Calculated properties

crystal; symmetry; system; theory; remark; work function [eV]
Y₂RuNi(1 1 0) slab; P4/mmm; 9.5 Å film; DFT (LDA); -; 3.12
MgCo₃Al₂; -; (110) thin film, about 8 Å thick; DFT (r2SCAN); doubtful: the cells may be in different spin or electronic states, so their differences needn't come from the stated change; 4.30
ScSbTe(0 1 0) slab; Pnma; 4.0 Å film; DFT (r2SCAN); -; 4.63
Au₃Sb₂; -; (0001) thin film, about 8 Å thick, with Pt for the outermost Au; WC; -; 4.79
ZrIn3; -; (100) film, about 11 Å thick, with Al for the outermost In; hybrid DFT (HSE06); -; 4.15
ScIrGa; P-62m; (10-10) surface, 6.1 Å film; DFT (r2SCAN); -; 3.63
La₂CoAg(0 1 0) slab; P2₁/m; 8.9 Å film; MS-B86bl; -; 2.45
Ca₃La₂(112̄0) slab; R3̄m; 3.7 Å film; BEEF-vdW; -; 3.05
TaRh₂(1 0 0) slab; Cmmm; 3.9 Å film; DFT (LDA); -; 4.69
V₅Al₃(1 0 0) slab; I4̄m2; 9.2 Å film; WC; -; 4.14
TiTa₂Nb₂(1 0 0) slab; C2/m; 13.4 Å film; HISS; -; 3.76
CrRh3; I4/mmm; (100) surface, 3.7 Å film; DFT (r2SCAN); doubtful; 4.62